Calculated properties

At the r²SCAN+rVV10 level, an F atom (bonded to Al of the surface; accepting an H bond from F, accepting 2 H bonds from N) of reacted F2 (split into HF (with H from the slab, with no bond to the surface) and F (on Al)) on AlN(0001) with 75% NH<sub>2</sub> and 25% NH<sub>3</sub> on the top-layer Al sites (at a coverage of 1.00/nm²) (remark: the slab has an unscreened polarization field; other products may be lower) shows an adsorbate–surface F–Al bond length of 1.73 Å, a shortest H···acceptor distance among hydrogen bonds accepted from N of 1.96 Å, an acceptor···H separation in the H bond accepted from F–H of 1.54 Å and a Δz above the uppermost heavy atom of the adsorbate-free surface of -0.2 Å.